Computed values

CaMg2PAs (space group P3m1)
functional: LDA
mh* (harmonic average over directions): 0.289 m_0
Voigt–Reuss–Hill shear modulus: 43.38 GPa
aggregate Young's modulus Y (VRH): 105.1 GPa
elastic stiffness coefficient c11: 122.0 GPa
elastic stiffness coefficient c12: 40.83 GPa

SrCu2Ga (space group C2/m, No. 12)
functional: HSE06
minimum optical phonon frequency ω_min at the Γ point (imaginary modes negative): 67.96 cm⁻¹

GaAl4N5 (space group Imm2)
functional: DD-r²SCANH
theoretical minimum vertical band gap: 5.338 eV

cotunnite (PbCl2) (space group Pnma, No. 62)
functional: r2SCAN
incompressibility: 28 GPa
experiment: bulk modulus 34 GPa

Sr2PdCuAs2 (space group P-6m2, No. 187)
functional: HSE06
density of electronic states g(E) within roughly 0.2 eV on either side of the Fermi level: 0.172 states/eV per atom
Voigt–Reuss–Hill shear modulus: 36.60 GPa
aggregate Young's modulus Y (VRH): 92.36 GPa
elastic stiffness coefficient c11: 138.5 GPa
elastic stiffness coefficient c12: 62.34 GPa
elastic stiffness coefficient c13: 27.69 GPa

SrAuSi (space group I-4m2, No. 119)
functional: HSE06
density of electronic states g(E) within roughly 0.2 eV on either side of the Fermi level: 0.502 states/eV per atom

YZnGa2 (space group P4/mmm)
functional: PBEsol
E_f: -0.50 eV per atom

Sr2SeBr2 (space group C2/m)
functional: HSE06+D3
lattice parameter a: 4.486 angstrom
c-axis length: 29.88 angstrom
density ρ: 3.962 g/cm3
average nearest-neighbour interatomic distance: 3.058 angstrom
mean separation ⟨d⟩ between selenium and its 6 closest neighbors: 3.149 angstrom

HfTaGa (space group Ima2, No. 46)
functional: MACE-MPA-0 (machine-learned potential)
minimum optical phonon frequency ω_min at the Γ point (imaginary modes negative): 52.78 cm⁻¹

Ti5S2Se6Te2 (space group P3m1, No. 156), +1% biaxial strain in the (0001) plane
functional: HSE06
theoretical band gap: 0.00 eV

Ag3As11 (space group Cm)
functional: PET-OMat-S (machine-learned potential)
Voigt–Reuss–Hill shear modulus: 16.76 GPa
aggregate Young's modulus Y (VRH): 43.40 GPa
Poisson's ratio (Voigt–Reuss–Hill average): 0.294
speed of sound (longitudinal, polycrystalline): 3.303 km/s
transverse wave speed cT in a polycrystalline solid: 1.783 km/s
ΘD (elastic): 200.5 K

V2MoTi (space group Immm, No. 71)
functional: r2SCAN
atomic volume: 14.6 Å³/atom

NbSi (space group Pnma)
functional: optB88-vdW
density of electronic states g(E) within roughly 0.2 eV on either side of the Fermi level: 0.577 states/eV per atom

AlGaPBi (space group Cc, No. 9)
functional: PBEsol
incompressibility: 61 GPa

RbAgCdTe2 (space group I-4m2, No. 119)
functional: LDA
theoretical band gap: 0.63 eV

AuCrO2 (space group P6_3/mmc, No. 194)
functional: HSE06
remark: not the ground state
magnetization M: 0.75 Bohr magnetons per atom

LuLi5F8 (space group I-4m2, No. 119)
functional: HSE06
density ρ: 4.349 g/cm3
average nearest-neighbour interatomic distance: 1.942 angstrom
lattice parameter a: 6.589 angstrom
c-axis length: 6.361 angstrom
mean distance d_avg of the 8 nearest atoms from the Lu site: 2.251 angstrom

GaAs2 (space group Pa-3, No. 205)
functional: PBEsol
incompressibility: 71 GPa

Cd6HfO8 (space group Fm-3m, No. 225)
functional: r2SCAN
density ρ: 7.875 g/cm3
average nearest-neighbour interatomic distance: 2.231 angstrom
lattice parameter a: 9.388 angstrom
mean separation ⟨d⟩ between cadmium and its 6 closest neighbors: 2.356 angstrom

MgCN2 (space group I-42d, No. 122)
functional: N12
atomic volume: 13.6 Å³/atom

SnGe2SiTe8 (space group P-4)
functional: PET-OMat-S (machine-learned potential)
remark: doubtful: it relaxed to a cell whose proportions differ from the given one's by over 8%
E_f: -0.05 eV per atom

YAlPAs (space group P3m1)
functional: r2SCAN
theoretical band gap: 1.54 eV

Cd2MgBeS2Se2 (space group Pm, No. 6)
functional: OFR2
effective mass of electrons: 0.20 m_0

GaAl4As2N3 (space group C2)
functional: LDA
remark: doubtful: it includes the strain energy of another functional's geometry
E_f: -0.88 eV per atom